First-principles data

Q: What does r²SCAN+rVV10 give for P-4m2 CdZnTe2 (100) [zincblende (110)] with a Fm-3m Rh (110) overlayer?
A: The minimum interfacial distance is 2.53 Å and the interface dipole potential step ΔV is 0.29 eV.

Task: estimate the r²SCAN+rVV10 result for R-3m KPrS2(10-14) on R-3m B6As(10-11).
Answer: minimum interfacial distance 1.91 Å and interface dipole potential step ΔV -2.35 eV

Task: estimate the r²SCAN+rVV10 result for I4/mmm Ba2SnO4 (001) with a P4_2/mnm IrO2 (110) overlayer.
Answer: minimum interfacial distance 1.91 Å and interface dipole potential step ΔV 3.79 eV

Q: What does r²SCAN+rVV10 give for R-3 MgPSe3 (0001) with a P6_3/mmc Tm (0001) overlayer?
A: The minimum interfacial distance is 2.59 Å and the interface dipole potential step ΔV is -1.77 eV.

Task: estimate the r²SCAN+rVV10 result for Cmc2_1 Cs2Se3 (110) with a R-3m Pt2Te3 (0001) overlayer.
Answer: minimum interfacial distance 3.17 Å and interface dipole potential step ΔV 0.98 eV

Task: estimate the r²SCAN+rVV10 result for F-43m CdS (110) with a P4/mmm PdHg (110) overlayer.
Answer: minimum interfacial distance 2.55 Å and interface dipole potential step ΔV -0.35 eV

Q: What does r²SCAN+rVV10 give for I4mm Pb2ZrTiO6 (100) [perovskite (110)] with a P6_3/mcm Hf5Ge3 (10-10) overlayer?
A: The minimum interfacial distance is 2.10 Å and the interface dipole potential step ΔV is 0.82 eV.

Task: estimate the r²SCAN+rVV10 result for P6/mmm NbAu2(11-20) on P4/nmm BaHfN2(001).
Answer: minimum interfacial distance 1.96 Å and interface dipole potential step ΔV 4.19 eV

Task: estimate the r²SCAN+rVV10 result for Cmmm Ta5B6(010) on P-4m2 InGaSb2(001) [zincblende (100)].
Answer: minimum interfacial distance 2.29 Å

Task: estimate the r²SCAN+rVV10 result for Pbca ZnAs (100) with an Im-3m Nb (100) overlayer.
Answer: minimum interfacial distance 2.55 Å and interface dipole potential step ΔV -1.32 eV

Q: What does r²SCAN+rVV10 give for P4/mmm FePd(001) on P63mc GaN(11-20)?
A: The minimum interfacial distance is 1.98 Å and the interface dipole potential step ΔV is 0.23 eV.

Task: estimate the r²SCAN+rVV10 result for Cc Cu2GeSe3 (010) with a Fd-3m LaRh2 (110) overlayer.
Answer: minimum interfacial distance 2.38 Å and interface dipole potential step ΔV -1.78 eV

Task: estimate the r²SCAN+rVV10 result for P4_2/mnm GeO2 (100) with a Fd-3m Bi2Ru2O7 (110) overlayer.
Answer: minimum interfacial distance 1.85 Å and interface dipole potential step ΔV -2.20 eV

Task: estimate the r²SCAN+rVV10 result for Fd-3m Ge (100) with a P6/mmm LaGa2 (10-12) overlayer.
Answer: minimum interfacial distance 2.48 Å and interface dipole potential step ΔV -1.67 eV

Task: estimate the r²SCAN+rVV10 result for P6_3mc CdS (10-10) with an I4_1/amd YSi2 (001) overlayer.
Answer: minimum interfacial distance 2.67 Å and interface dipole potential step ΔV -0.63 eV

Q: What does r²SCAN+rVV10 give for Fd-3m Si (110) with a Fm-3m DyH2 (111) overlayer?
A: The minimum interfacial distance is 2.72 Å and the interface dipole potential step ΔV is -2.24 eV.